| Compound | Space group | System | Functional | Remark | Result |
|---|---|---|---|---|---|
| Y6Pt13Al4 | Im-3m | r2SCAN structure | r2SCAN + Boltzmann transport with a constant relaxation time | this method missed its lab check on Hall coefficients for a constant mean free path | ordinary weak-field Hall coefficient at 295 K (negative if electron-like) 1.42 ×10⁻¹⁰ m³/C |
| rock-salt hafnium nitride | Fm-3m | after r2SCAN structural relaxation | PBEsol + Boltzmann transport with a constant mean free path | the same calculation in r2SCAN missed its lab check | ordinary weak-field Hall coefficient at 295 K (negative if electron-like) -1.19 ×10⁻¹⁰ m³/C |
| cubic YHg | Pm-3m | after r2SCAN structural relaxation | r2SCAN with spin–orbit coupling + Boltzmann transport with a constant mean free path | the same calculation in r2SCAN missed its lab check; the mean Hall coefficient's sign depends on the scattering that is assumed | ordinary weak-field Hall coefficient at 295 K (negative if electron-like) 0.783 ×10⁻¹⁰ m³/C |
| hexagonal BaPd5 | P6/mmm | after r2SCAN structural relaxation | PBEsol + Boltzmann transport with a constant relaxation time | the same calculation in r2SCAN missed its lab check on Hall coefficients for a constant mean free path; a component's sign depends on the scattering that is assumed | ordinary weak-field Hall coefficient at 295 K (negative if electron-like) (field along a) -0.481 ×10⁻¹⁰ m³/C; ordinary weak-field Hall coefficient at 295 K (negative if electron-like) (field along c) 1.92 ×10⁻¹⁰ m³/C; ordinary weak-field Hall coefficient at 295 K (negative if electron-like) (averaged over directions) 0.318 ×10⁻¹⁰ m³/C |